Calculated properties

ZrTe3(001)/CuFeO2(01-12) interface | r2SCAN+rVV10 (remark: this method failed a lab check: work of separation) | ideal work of separation 0.46 J/m2
P213 RuSi(100) on Fm-3m MgO(100) | r2SCAN+rVV10 with HSE06 band edges | valence band offset (RuSi relative to MgO) 3.24 eV | conduction band offset (RuSi relative to MgO) -2.75 eV
MoP(10-11)/Os(10-11) interface | r2SCAN+rVV10 | ideal work of separation 5.10 J/m2 | shortest interfacial contact distance 2.38 Å | Φ(MoP) − Φ(Os) -1.17 eV
W impurity on the Ti site at the interface between C54-phase TiSi2(010) and Si(001), 1.35×10¹⁴ atoms/cm² | HSE06 (remark: an idealized interface; the same calculation in r2SCAN failed its lab check) | Schottky barrier height for electrons 0.42 eV | p-type Schottky barrier height 0.73 eV
I-42d CuAlSe2(110) on Cmc21 ZrGeTe4(010) | r2SCAN+rVV10 with HSE06 band edges | valence band offset (CuAlSe2 relative to ZrGeTe4) -0.61 eV | conduction band offset (CuAlSe2 relative to ZrGeTe4) 1.06 eV
AgAlSe2(101) deposited on CdGeAs2(101), coincidence cell 2 | r2SCAN+rVV10 with dielectric-dependent hybrid r2SCAN band edges (remark: this method missed its lab check) | valence band offset (AgAlSe2 relative to CdGeAs2) -1.66 eV | conduction band offset (AgAlSe2 relative to CdGeAs2) 0.66 eV
Pmc21 ScAlN2(110) on P63/mmc Ru(10-11) | r2SCAN+rVV10 (remark: this method missed its lab check) | out-of-plane static dielectric constant of the film 10.3
Ti2AlN(0001)/BaAl2O4(0001) interface | r2SCAN+rVV10 (remark: this method failed a lab check: work of separation) | ideal work of separation 2.35 J/m2